Crystal & Space group & System & Theory & Result \\
\hline
RbSr$_{2}$GdSn$_{12}$O$_{16}$ & P3 & - & HSE & calculated band gap 2.42 eV \\
Bi15AuO8F32 & P1 & - & r2SCAN+rVV10 & formation energy -2.31 eV per atom \\
BiSc3Ge12Se18 & R-3 & (11-20) surface & r2SCAN+rVV10 & ionization potential 5.00 eV \\
Sr$_{6}$YAl(BO$_{3}$)$_{6}$ & R-3 & - & r²SCAN & formation energy -3.15 eV per atom \\
Ba$_{3}$Y$_{2}$MoO$_{9}$ & Immm & - & HSE & calculated least direct gap 2.78 eV; calculated band gap with spin-orbit coupling 2.76 eV \\
(211)-oriented chalcopyrite CuAlS$_{2}$ surface & - & - & r2SCAN+rVV10 & surface energy 0.94 J/m² \\
ScZr2Ni2 & C2/m & (001) surface, no spin & r²SCAN & surface energy 1.63 J/m² \\
AlSi$_{3}$C$_{3}$N & P3m1 & Zn$_{\mathrm{Al}}$ center & the study of a defect (r2SCAN, along one configuration coordinate) & width of the defect's emission band at half its height, at 300 K 0.43 eV; defect's Huang-Rhys factor 4.8 \\
Co$_{4}$IrPt$_{4}$ & Cmcm & - & r²SCAN & density 16.47 g/cm³; energy above competing phases 67 meV/atom; cohesive energy 5.47 eV/atom; states at Fermi level 0.66 per eV per atom \\
Rb$_{8}$Al$_{8}$O$_{15}$(O$_{2}$) & P1 & - & derived from HSE06, and from the study of self-trapping (r2SCAN, with the carrier's self-interaction removed), with any spin-orbit correction & calculated band gap, with any spin-orbit shift, less the depth of the self-trapped hole's level 2.70 eV \\
Zr$_{3}$TeO$_{8}$ & P2$_{1}$/c & - & r²SCAN & formation energy -3.05 eV per atom \\
ZnSiO$_{3}$ & Cmme & - & HSE & net magnetic moment 0.00 μB per atom \\